Computed values

Task: estimate the r²SCAN result for monoclinic Mn2Sn3O8 (space group C2/m).
Answer: shear modulus 42 GPa and Young's modulus 113 GPa

Task: estimate the r2SCAN+DMFT at 600 K with a fixed double counting result for orthorhombic La4NiRh3 (space group Pmm2).
Answer: magnetic-ion PDOS normalized to the total DOS at the poorer DMFT gap edge (0 when the gap is absent or determined by a wide band) 0.00 %

Task: estimate the r²SCAN result for orthorhombic YMoC2 (space group Pnma).
Answer: net spin moment 0.00 μB per atom

Task: estimate the r²SCAN result for the (110) surface of cubic Co4Ga3Ge (space group Im-3m).
Answer: surface energy γ 1.35 J/m^2

Task: estimate the r²SCAN result for the (001) surface of tetragonal Fe2Pt (space group I41/amd).
Answer: vacuum work function 4.61 eV

Q: What does derived from diffusion Monte Carlo on cohesion (with LDA's fixed nodes) and from the RPA on formation and cohesion (on r2SCAN's orbitals) give for rhombohedral Al2CS (space group R-3m)?
A: The RPA underestimate of E_coh is 0.28 eV per atom.

Q: What does r2SCAN+rVV10 give for monoclinic Sr2Cu(OH)6 (strontium hexahydroxocuprate(II)) (space group P21/c)?
A: The calculated density is 4.05 g cm⁻³, the signed distance to the hull of all other phases (positive above) is -17 meV/atom and the crystal binding energy relative to isolated atoms is 4.30 eV per atom.

Task: estimate the HSE result for Cd2MnTe3 (space group P3m1).
Answer: theoretical E_gap 2.00 eV

Task: estimate the r²SCAN result for the (310) surface of tetragonal La8Ge5Se (space group I-4).
Answer: surface energy γ 0.93 J/m^2

Task: estimate the r²SCAN result for the (130) surface of Cu2V2O7 (space group Fdd2) (remark: perhaps lowered by a distortion).
Answer: surface energy γ 0.57 J/m^2

Task: estimate the r²SCAN result for tetragonal Rh2CrSn (space group I4/mmm).
Answer: shear modulus 93 GPa and Young's modulus 240 GPa

Task: estimate the r²SCAN result for orthorhombic Ba3Ga4 (space group Immm).
Answer: mean atomic volume 32.7 A^3/atom

Q: What does r²SCAN give for the (110) surface of orthorhombic BaSnS3 (space group Pnma)?
A: The surface energy γ is 0.42 J/m^2.

Task: estimate the diffusion Monte Carlo on cohesion (with LDA's fixed nodes) result for cubic Li6MgI8 (space group Fm-3m).
Answer: DMC cohesive energy 2.845 eV per atom

Task: estimate the r²SCAN result for Ag2CdSnTe3S (space group P1).
Answer: mean atomic volume 31.4 A^3/atom

Q: What does derived from r2SCAN and from the RPA on formation and cohesion (on r2SCAN's orbitals) give for monoclinic YMg3Pd (space group P21/m)?
A: The absolute deviation of the functional's formation energy E_f from the RPA value is 0.003 eV per atom.